Simulation summary

antipolar Pbca-ZrO2 with 6.25% of the host cations replaced by silicon, Zr30Si2O64 SQS supercell, one configuration, matched to the polar phase's (001) plane at +1% biaxial strain, own lowest-energy orientation by r2SCAN (remark: not checked against measurements) => shortest edge of the pseudocubic cell 4.973 Å, middle edge of the pseudocubic cell 5.110 Å, longest edge of the pseudocubic cell 5.382 Å
monoclinic Hf0.5Zr0.5O2 (P21/c) alloyed with La and Ta at 6.25% and 6.25% of the metal sites, respectively, Hf14Zr14La2Ta2O64 SQS supercell, one configuration, matched to the polar phase's (001) plane at 0% biaxial strain, own lowest-energy orientation by PBEsol (remark: not checked against measurements) => shortest edge of the pseudocubic cell 5.072 Å, middle edge of the pseudocubic cell 5.263 Å, longest edge of the pseudocubic cell 5.297 Å
tetragonal (P42/nmc) Hf0.5Zr0.5O2 with Ti on 6.25% of the cation sites, clamped to the polar phase's (111) plane at -2% biaxial strain, in its own lowest orientation, one quasi-random Hf15Zr15Ti2O64 cell by PBEsol (remark: not checked against measurements; the tetragonal cell is distorted, and is tetragonal only on average) => shortest edge of the pseudocubic cell 5.074 Å, middle edge of the pseudocubic cell 5.097 Å, longest edge of the pseudocubic cell 5.243 Å
ZrO2, o-phase, Pbca, antipolar, epitaxially strained to the (111) plane of the polar phase at -2% biaxial strain, in its own lowest-energy orientation by PBEsol (remark: not checked against measurements) => shortest edge of the pseudocubic cell 4.994 Å, middle edge of the pseudocubic cell 5.037 Å, longest edge of the pseudocubic cell 5.210 Å
tetragonal (P42/nmc) Hf0.5Zr0.5O2 with Sc on 6.25% of the cation sites and compensating vacancies on 1.56% of the O sites, clamped to the polar phase's (111) plane at +3% biaxial strain, in its own lowest orientation, one quasi-random Hf15Zr15Sc2O63 cell by LDA (remark: not checked against measurements; the tetragonal cell is distorted, and is tetragonal only on average) => shortest edge of the pseudocubic cell 5.049 Å, middle edge of the pseudocubic cell 5.089 Å, longest edge of the pseudocubic cell 5.164 Å
tetragonal (P42/nmc) Hf0.5Zr0.5O2 with La on 6.25% of the cation sites, Al on 6.25% of the cation sites and compensating vacancies on 3.12% of the O sites, stress-free, one quasi-random Hf14Zr14La2Al2O62 cell by r2SCAN (remark: not checked against measurements; the tetragonal cell is distorted, and is tetragonal only on average) => shortest edge of the pseudocubic cell 5.123 Å, middle edge of the pseudocubic cell 5.134 Å, longest edge of the pseudocubic cell 5.170 Å
Zn-doped monoclinic ZrO2 (P21/c) with Zn on 3.12% of cation sites and charge-compensating vacancies on 1.56% of O sites, Zr31ZnO63 SQS supercell, one configuration, matched to the polar phase's (001) plane at 0% biaxial strain, own lowest-energy orientation by LDA (remark: not checked against measurements) => shortest edge of the pseudocubic cell 5.014 Å, middle edge of the pseudocubic cell 5.206 Å, longest edge of the pseudocubic cell 5.240 Å
non-polar orthorhombic (Pbcn) HfO2 with Si on 3.12% of the cation sites and uncompensated vacancies on 3.12% of the O sites, stress-free, one quasi-random Hf31SiO62 cell by PBEsol (remark: not checked against measurements) => shortest edge of the pseudocubic cell 4.905 Å, middle edge of the pseudocubic cell 5.167 Å, longest edge of the pseudocubic cell 5.692 Å
Al,Ga-codoped t-ZrO2 (P42/nmc) with 6.25% Al and 6.25% Ga on the cation sublattice and 3.12% of O sites vacant for charge compensation, stress-free, Zr28Al2Ga2O62 SQS supercell, one configuration by HSE06 (remark: not checked against measurements; the tetragonal cell is distorted, and is tetragonal only on average) => shortest edge of the pseudocubic cell 5.047 Å, middle edge of the pseudocubic cell 5.070 Å, longest edge of the pseudocubic cell 5.180 Å
gadolinium-doped Hf0.5Zr0.5O2, antipolar orthorhombic phase (Pbca), 6.25% of cation sites doped, 1.56% of oxygen sites vacant as compensation, Hf15Zr15Gd2O63 SQS supercell, one configuration, matched to the polar phase's (001) plane at -2% biaxial strain, own lowest-energy orientation by r²SCAN+rVV10 (remark: not checked against measurements) => shortest edge of the pseudocubic cell 4.957 Å, middle edge of the pseudocubic cell 5.163 Å, longest edge of the pseudocubic cell 5.268 Å
monoclinic (P21/c) ZrO2 with Sn on 6.25% of the cation sites and uncompensated vacancies on 1.56% of the O sites, stress-free, one quasi-random Zr30Sn2O63 cell by LDA (remark: not checked against measurements) => shortest edge of the pseudocubic cell 5.071 Å, middle edge of the pseudocubic cell 5.186 Å, longest edge of the pseudocubic cell 5.240 Å
Sc/F co-doped o-HfO2 (nonpolar Pbcn, Sc on 12.5% of cation sites, F on 6.25% of anion sites), stress-free, Hf28Sc4O60F4 SQS supercell, one configuration by r²SCAN+rVV10 (remark: not checked against measurements) => shortest edge of the pseudocubic cell 4.899 Å, middle edge of the pseudocubic cell 5.212 Å, longest edge of the pseudocubic cell 5.712 Å
monoclinic (P21/c) ZrO2 with Al on 3.12% of the cation sites and F on 1.56% of the anion sites, stress-free, one quasi-random Zr31AlO63F cell by HSE06 (remark: not checked against measurements) => shortest edge of the pseudocubic cell 5.144 Å, middle edge of the pseudocubic cell 5.177 Å, longest edge of the pseudocubic cell 5.332 Å
Ba-doped monoclinic HfO2 (P21/c) with Ba on 9.38% of cation sites and charge-compensating vacancies on 4.69% of O sites, stress-free, Hf29Ba3O61 SQS supercell, one configuration by r²SCAN+rVV10 (remark: not checked against measurements) => shortest edge of the pseudocubic cell 5.109 Å, middle edge of the pseudocubic cell 5.233 Å, longest edge of the pseudocubic cell 5.322 Å
Pbcn-phase HfO2, epitaxially strained to the (001) plane of the polar phase at +2% biaxial strain, in its own lowest-energy orientation by r²SCAN+rVV10 (remark: not checked against measurements) => shortest edge of the pseudocubic cell 5.119 Å, middle edge of the pseudocubic cell 5.336 Å, longest edge of the pseudocubic cell 5.524 Å
monoclinic (P21/c) Hf0.5Zr0.5O2 with Ba on 3.12% of the cation sites and compensating vacancies on 1.56% of the O sites, stress-free, one quasi-random Zr16Hf15BaO63 cell by r²SCAN+rVV10 (remark: not checked against measurements) => shortest edge of the pseudocubic cell 5.108 Å, middle edge of the pseudocubic cell 5.235 Å, longest edge of the pseudocubic cell 5.281 Å
antipolar orthorhombic (Pbca) HfO2 with La on 3.12% of the cation sites, Sc on 3.12% of the cation sites and compensating vacancies on 1.56% of the O sites, stress-free, one quasi-random Hf30LaScO63 cell by r2SCAN (remark: not checked against measurements) => shortest edge of the pseudocubic cell 5.014 Å, middle edge of the pseudocubic cell 5.088 Å, longest edge of the pseudocubic cell 5.242 Å
antipolar Pbca-Hf0.5Zr0.5O2 with 6.25% of the host cations replaced by germanium, Hf15Zr15Ge2O64 SQS supercell, one configuration, matched to the polar phase's (111) plane at +3% biaxial strain, own lowest-energy orientation by PBEsol (remark: not checked against measurements) => shortest edge of the pseudocubic cell 5.069 Å, middle edge of the pseudocubic cell 5.100 Å, longest edge of the pseudocubic cell 5.287 Å
Eu-doped monoclinic HfO2 (P21/c) with Eu on 6.25% of cation sites and charge-compensating vacancies on 1.56% of O sites, stress-free, Hf30Eu2O63 SQS supercell, one configuration by LDA (remark: not checked against measurements) => shortest edge of the pseudocubic cell 5.093 Å, middle edge of the pseudocubic cell 5.152 Å, longest edge of the pseudocubic cell 5.250 Å
antipolar orthorhombic (Pbca) ZrO2 with Mo on 6.25% of the cation sites and compensating vacancies on 3.12% of the cation sites, stress-free, one quasi-random Zr29Mo2O64 cell by PBEsol (remark: not checked against measurements) => shortest edge of the pseudocubic cell 5.001 Å, middle edge of the pseudocubic cell 5.062 Å, longest edge of the pseudocubic cell 5.235 Å
Ce-doped tetragonal ZrO2 (P42/nmc) with 12.5% of the cation sites substituted, Zr28Ce4O64 SQS supercell, one configuration, matched to the polar phase's (111) plane at +2% biaxial strain, own lowest-energy orientation by LDA (remark: not checked against measurements) => shortest edge of the pseudocubic cell 5.111 Å, middle edge of the pseudocubic cell 5.117 Å, longest edge of the pseudocubic cell 5.205 Å
calcium-doped ZrO2, antipolar orthorhombic phase (Pbca), 3.12% of cation sites doped, 1.56% of oxygen sites vacant as compensation, Zr31CaO63 SQS supercell, one configuration, matched to the polar phase's (111) plane at +1% biaxial strain, own lowest-energy orientation by LDA (remark: not checked against measurements) => shortest edge of the pseudocubic cell 5.024 Å, middle edge of the pseudocubic cell 5.068 Å, longest edge of the pseudocubic cell 5.240 Å
Ti-doped tetragonal Hf0.5Zr0.5O2 (P42/nmc) with 12.5% of the cation sites substituted, Hf14Zr14Ti4O64 SQS supercell, one configuration, matched to the polar phase's (001) plane at +2% biaxial strain, own lowest-energy orientation by r²SCAN+rVV10 (remark: not checked against measurements; the tetragonal cell is distorted, and is tetragonal only on average) => shortest edge of the pseudocubic cell 5.006 Å, middle edge of the pseudocubic cell 5.096 Å, longest edge of the pseudocubic cell 5.340 Å
tetragonal (P42/nmc) Hf0.5Zr0.5O2 co-doped with 3.12 at.% Y and 3.12 at.% Ta (cation basis), stress-free, Hf15Zr15YTaO64 SQS supercell, one configuration by LDA (remark: not checked against measurements) => shortest edge of the pseudocubic cell 5.020 Å, middle edge of the pseudocubic cell 5.025 Å, longest edge of the pseudocubic cell 5.112 Å
Cr-doped monoclinic Hf0.5Zr0.5O2 (P21/c) with Cr on 12.5% of cation sites and charge-compensating vacancies on 3.12% of O sites, stress-free, Hf14Zr14Cr4O62 SQS supercell, one configuration by r²SCAN+rVV10 (remark: not checked against measurements) => shortest edge of the pseudocubic cell 5.066 Å, middle edge of the pseudocubic cell 5.184 Å, longest edge of the pseudocubic cell 5.217 Å
La-doped monoclinic ZrO2 (P21/c) with La on 6.25% of cation sites and charge-compensating vacancies on 1.56% of O sites, Zr30La2O63 SQS supercell, one configuration, matched to the polar phase's (001) plane at 0% biaxial strain, own lowest-energy orientation by r2SCAN (remark: not checked against measurements) => shortest edge of the pseudocubic cell 5.099 Å, middle edge of the pseudocubic cell 5.317 Å, longest edge of the pseudocubic cell 5.328 Å
polar orthorhombic (Pca21) ZrO2 with Sc on 6.25% of the cation sites and compensating vacancies on 1.56% of the O sites, clamped to the polar phase's (001) plane at 0% biaxial strain, in its own lowest orientation, one quasi-random Zr30Sc2O63 cell by LDA (remark: not checked against measurements) => shortest edge of the pseudocubic cell 5.015 Å, middle edge of the pseudocubic cell 5.041 Å, longest edge of the pseudocubic cell 5.201 Å
tetragonal P42/nmc Hf0.5Zr0.5O2, Hf16Zr16O64 SQS supercell, one configuration, matched to the polar phase's (101) plane at +1% biaxial strain, own lowest-energy orientation by PBEsol (remark: not checked against measurements) => shortest edge of the pseudocubic cell 5.059 Å, middle edge of the pseudocubic cell 5.085 Å, longest edge of the pseudocubic cell 5.187 Å
Co-doped tetragonal (P42/nmc) ZrO2 with Co on 6.25% of cation sites and compensating vacancies on 3.12% of O sites, stress-free, Zr30Co2O62 SQS supercell, one configuration by PBEsol (remark: not checked against measurements) => shortest edge of the pseudocubic cell 5.066 Å, middle edge of the pseudocubic cell 5.070 Å, longest edge of the pseudocubic cell 5.148 Å
antipolar Pbca-HfO2 with 3.12% of the host cations replaced by silicon, stress-free, Hf31SiO64 SQS supercell, one configuration by r2SCAN (remark: not checked against measurements) => shortest edge of the pseudocubic cell 4.995 Å, middle edge of the pseudocubic cell 5.061 Å, longest edge of the pseudocubic cell 5.212 Å
tetragonal (P42/nmc) Hf0.5Zr0.5O2 co-doped with 6.25 at.% Al and 6.25 at.% Ta (cation basis), Hf14Zr14Al2Ta2O64 SQS supercell, one configuration, matched to the polar phase's (001) plane at +2% biaxial strain, own lowest-energy orientation by r²SCAN+rVV10 (remark: not checked against measurements; the tetragonal cell is distorted, and is tetragonal only on average) => shortest edge of the pseudocubic cell 5.013 Å, middle edge of the pseudocubic cell 5.098 Å, longest edge of the pseudocubic cell 5.357 Å
tetragonal (P42/nmc) HfO2 with In on 6.25% of the cation sites and compensating vacancies on 1.56% of the O sites, clamped to the polar phase's (001) plane at -2% biaxial strain, in its own lowest orientation, one quasi-random Hf30In2O63 cell by LDA (remark: not checked against measurements; the tetragonal cell is distorted, and is tetragonal only on average) => shortest edge of the pseudocubic cell 4.888 Å, middle edge of the pseudocubic cell 5.080 Å, longest edge of the pseudocubic cell 5.088 Å